Compound & Space group & Case & Method & Remark & Result \\
\hline
Ge₂Si₃ & #15 & (110) surface, H-terminated 9.4 Å slab & PET-MAD-S 1.6 (machine-learned potential) & - & surface energy relative to the bulk and H2 molecules 0.411 J/m² \\
Bi₂S₂Se & - & I atom occupying a Se lattice site in a sheet, on 1 of 7 sublattice sites & r²SCAN+D4 & - & work function 4.71 eV \\
HfPdCuIn & #216 & - & r2SCAN meta-GGA & - & formation energy -0.48 eV/atom \\
Sn₃S₄Se₂ & #146 & 2D sheet, layer count 1 & DFT-LDA & doubtful & electron affinity 5.35 eV \\
Mn₂Co₈Al₅In & #10 & - & DFT (PBEsol) & - & net magnetic moment 0.54 μB/atom \\
Au₂SnBi₂ & #11 & (010) surface, 8.6 Å thick film & HSE06 hybrid DFT & - & calculated band gap 0.00 eV \\
PdAu₆ & #123 & Hg atom occupying an Au lattice site (10-fold site), on 1 of 24 sublattice sites & HSE06 hybrid DFT & - & substitution energy -0.32 eV \\
EuZn₂SiGe & #63 & - & BLYP+U+SOC & doubtful: it includes the strain energy of another functional's geometry & energy of mixing from EuZn2Si2 and EuZn2Ge2 in the I4/mmm structure 2.193 meV/atom \\
TiAl₃ & #139 & Pt atom occupying an Al lattice site (site 4 of 5), x_Pt = 8.33% & r2SCAN meta-GGA & - & density of states within about 0.4 eV of the Fermi level 0.485 states/eV per atom \\
La₃Pd & #63 & (110) surface, 11.0 Å thick film & DFT (PBEsol) & - & surface energy 1.05 J/m2 \\
Cd₃Hg₂Se₃S₂ & #8 & - & PET-MAD-S 1.6 (machine-learned potential) & - & bulk modulus 51 GPa \\
InBi & #187 & (112̄0) surface, 8.6 Å thick film & DFT (PBEsol) & - & surface energy 0.42 J/m2 \\